First-principles data

ordered Hf0.25Ti0.75B2 (P6/mmm) was studied in DFT-r2SCAN, where its magnetization M equals 0.00 Bohr magnetons per atom. Within DFT-HSE06, lanthanum yttrium vanadium oxide (LaYV2O8) (I-4m2) is found to have a magnetization M of 0.00 Bohr magnetons per atom. LaPd2In2 (P21/m) was studied in DFT-r2SCAN, where its magnetization M equals 0.00 Bohr magnetons per atom. Within DFT-r2SCAN, Ba2In2Sb3 (C2/m) is found to have a magnetization M of 0.00 Bohr magnetons per atom. Sn2Te3 (Pnma) was studied in DFT-HSE06, where its magnetization M equals 0.00 Bohr magnetons per atom. Nb2B3 (Cmcm) was studied in DFT-r2SCAN, where its magnetization M equals 0.00 Bohr magnetons per atom. Within DFT-r2SCAN, strontium rhodium arsenide (SrRh3As2) (C2/m) is found to have a magnetization M of 0.00 Bohr magnetons per atom. SrOsSi (P4/nmm) was studied in optB86b-vdW, where its magnetization M equals 0.00 Bohr magnetons per atom. Within DFT-PBEsol, CaSc3AsSe3 (Pm-3m) is found to have a magnetization M of 0.00 Bohr magnetons per atom. Within DFT-r2SCAN, intermetallic Sc2Zn3Ga3 (Pmmm) is found to have a magnetization M of 0.00 Bohr magnetons per atom. Within r2SCAN+U, Cd3Ni3Sb4O16 (P21/c) (remark: the magnetic order is undecided) is found to have a magnetization M of 0.08 Bohr magnetons per atom. Within DFT-HSE06, CuGaSeS (Cc) is found to have a magnetization M of 0.00 Bohr magnetons per atom.